Computed values

| Crystal | Space group | System | Functional | Remark | Result |
|---|---|---|---|---|---|
| the aqueous cleavage of the B-O bond of [BF3-OSiH3]⁻ (a cluster model of borosilicate glass) by water (helped by H3PO4) | - | 3 further explicit waters, etchant at 1 mol/L, direct path with no adduct | PBE0-D3(BJ)/SMD//B3LYP-D4 | this method missed its lab check; the change with temperature is unreliable | log10 of the Eyring rate per bond in s⁻¹ (80 °C, 1 mol/L of etchant) -7.7; log10 of the Eyring rate per bond in s⁻¹ (160 °C, 1 mol/L of etchant) -5.4 |
| zincblende GaP | - | substitutional Be impurity at the Ga site, charge -1, Td symmetry, local vibrational mode: the 3rd highest of 3, mostly of atoms other than the defect's Be, 3-fold degenerate, in a phonon gap | PBEsol at r2SCAN's lattice | its lab check passed, but had no case like this | harmonic wavenumber (64-site cell, one k-point) 278 cm-1 |
| a single Au adatom on Rh(111) under 1.5% of biaxial compression | - | - | DFT-PBEsol | not checked against measurements | hopping diffusion barrier in the easiest direction 0.131 eV |
| hexagonal GaN | - | Li at an interstitial site complexed with a substitutional Fe impurity at the Ga site, charge +1, spin 5/2, about Cs symmetry, nucleus: Ga with 4 N at 1.94 to 1.95 Å, 3.19 Å from the atom with the most spin | PBEsol on HSE06 geometries | - | quadrupole coupling eQVzz/h of ⁶⁹Ga -1.28 MHz; net spin on the atom (in its Voronoi cell) 0.014 electrons |
| C | Fd3̄m, cubic | substitutional O atom complexed with a substitutional Mg atom, charge -1, spin 1/2, about Cs symmetry, nucleus: C with 4 C at 1.50 to 1.56 Å, 1.5 Å from the atom with the most spin | PBEsol on HSE06 geometries | - | isotropic ¹³C hyperfine coupling a -13.4 MHz; axial ¹³C hyperfine coupling b (A∥ = a + 2b) -0.94 MHz; net spin on the atom (in its Voronoi cell) 0.000 electrons |
| tetragonal Hf₀.₅Zr₀.₅O₂:Al,Ta (P42/nmc, 6.25% Al and 6.25% Ta relative to all cations) | - | epitaxially strained to the (001) plane of the polar phase at 0% biaxial strain, in its own lowest-energy orientation, single Hf₁₄Zr₁₄Al₂Ta₂O₆₄ SQS | r2SCAN+rVV10 | not checked against measurements; the tetragonal cell is distorted, and is tetragonal only on average | shortest edge of the pseudocubic cell 4.998 Å; middle edge of the pseudocubic cell 5.054 Å; longest edge of the pseudocubic cell 5.252 Å |
| clean InAs(001)-(2×4)β2 | - | reaction Zn(C2H5)2(g) → ZnC2H5* + C2H5* (dissociative adsorption) at the two atoms of one dimer (bare As and bare As), first-layer dimer, supercell area 2.96 nm² | r2SCAN+rVV10 | this method missed its lab check on barriers; a lower path may exist | activation barrier (from the adsorbed state) 1.45 eV; transition-state energy (relative to the separated reactants) 0.69 eV; reverse barrier 2.22 eV; overall barrier (largest rise from any state to a later one) 1.45 eV |
| zincblende CdTe | - | Pd at an interstitial site | DD-RSH-CAM | - | distance from the Pd atom to its nearest neighbour, Te (charge +1) 2.69 Å; distance from the Pd atom to its nearest neighbour, Te (charge 0) 2.74 Å |
| splitting of surface-bound SiH₂Cl₂ into adsorbed SiH₂Cl and one chlorine adatom on the silicon-terminated (101̄2) face of NbSi₂ precovered with 16.3 fluorine atoms per square nanometer | - | supercell area of 1.53 nm² | rev-vdW-DF2 | this method missed its lab check on clean surfaces' barriers; the layer has a lower arrangement that the search missed; the barrier may be far too high, as the path may not begin at the reactant's lowest pose; the surface itself rearranges; counts from the reactant's rearranged layer; the top may be too high, as its layer is in a higher form than the reactant's; may include a further rebuilding of the surface; it binds differently on the clean surface | energy of the transition state less that on the clean surface, both relative to the gas 5.80 eV |
| wurtzite ZnO(0001) thin-film capacitor with its top and bottom Ni(111) electrodes shorted together | - | monodomain ferroelectric 8 cation layers thick, fcc Ni constrained to its in-plane lattice, abrupt interfaces | r2SCAN+rVV10 | the same calculation in HSE06 missed its lab check; a band edge is near the Fermi level in r2SCAN+rVV10, so carriers may spill into the film | electron barrier (interface that the polarization points away from) -0.52 eV; electron barrier (interface that the polarization points toward) 0.33 eV; hole barrier (interface that the polarization points away from) 1.71 eV; hole barrier (interface that the polarization points toward) 0.86 eV |
| a regular Sn-Al bond with added F near the interface of amorphous Al2O3 on SnO(001) | - | 0.7 Å into the SnO from interface 1 | r2SCAN+rVV10 | one site in one model; shallow levels aren't counted; the passivant doesn't stay bonded at the defect | stable charge across the gap of SnO -1 e |
| 4H-SiC | P6₃mc, hexagonal | substitutional Sc impurity at the Si site complexed with a substitutional F impurity at the C site, 4H polytype, charge -1, spin 1/2, on the hexagonal site of Si and the quasi-cubic site of C, about Cs symmetry, nucleus: C with 4 Si at 1.84 to 1.90 Å, 3.55 Å from the atom with the most spin, mean of 2 alike | hybrid DFT (HSE06) | - | principal ¹³C hyperfine value (smallest in size) 8.25 MHz; principal ¹³C hyperfine value (middle in size) 8.71 MHz; principal ¹³C hyperfine value (largest in size) 15.6 MHz; core-polarization part of the isotropic ¹³C hyperfine coupling -1.84 MHz |
| the aqueous cleavage of the Si-Ge bond of Si(OH)2F-GeH3 (a cluster model of SiGe) by F⁻ | - | 3 further explicit waters, etchant at 1 mol/L, associative path | r2SCAN-D4/SMD//B3LYP-D4 | this method missed its lab check | Gibbs energy of the reactant complex relative to the separated reactants (25 °C) 0.4 kJ/mol; Gibbs energy of the first transition state relative to the separated reactants (Si-F forms, 25 °C) 18.8 kJ/mol; Gibbs energy of the first intermediate relative to the separated reactants (adduct, 25 °C) 0.4 kJ/mol; Gibbs energy of the second transition state relative to the separated reactants (Si-Ge breaks, 25 °C) 27.8 kJ/mol; Gibbs energy of the second intermediate relative to the separated reactants (with the bond broken and a new group on the center, 25 °C) -4.2 kJ/mol; Gibbs energy of the third transition state relative to the separated reactants (H transfer, 25 °C) -7.3 kJ/mol |
| amorphous In-Ga-Zn oxide (In:Ga:Zn = 3:2:1) | - | Ga atom (bonded to 4 O; to 5 O without the defect; 2.36 Å from the defect) at an O vacancy holding two H (charge +2; as one H on metal and a hydroxyl; the missing O was bonded to 3 In and 1 Ga; nearest metals In at 2.1 Å, In at 2.2 Å, Ga at 2.4 Å, In at 2.4 Å and Ga at 3.7 Å) | HSE06 on r2SCAN geometries | such values missed their lab check; a learned potential made the glass | quadrupole coupling C_Q of ⁷¹Ga 18.2 MHz |
| diffusion of the pair of substitutional Cl and a vacancy on Si sites in bulk CoSi2 | - | - | DFT-PBEsol | the same calculation in r2SCAN missed its lab check | migration barrier 1.72 eV |
| amorphous In-Ga-Zn oxide (In:Ga:Zn = 1:1:2) | - | nearest metal to an H on metal at interstitial H (charge -1) | LAK ΔSCF on r2SCAN geometries | not checked against measurements; a learned potential made the glass; without the cell's charged background, about 0.2 eV higher per unit of positive charge; some sites include a lasting rearrangement of the glass; most sites probably have a lower form | core-level Ga 2p binding-energy shift (relative to its element's mean in the defect-free film, mean over 9 sites where that is Ga) -0.11 eV; core-level Ga 2p binding-energy shift (relative to its element's mean in the defect-free film, lowest of 9 sites where that is Ga) -0.36 eV; core-level Ga 2p binding-energy shift (relative to its element's mean in the defect-free film, highest of 9 sites where that is Ga) 0.18 eV; core-level Ga 2p binding-energy shift (relative to its element's mean in the defect-free film, mean over the 4 sites where it's bonded to 3 O and 1 H) -0.16 eV; core-level Ga 2p binding-energy shift (relative to its element's mean in the defect-free film, mean over the 4 sites where it's bonded to 4 O and 1 H) -0.09 eV; core-level Zn 2p binding-energy shift (relative to its element's mean in the defect-free film, mean over 22 sites where that is Zn) -0.08 eV |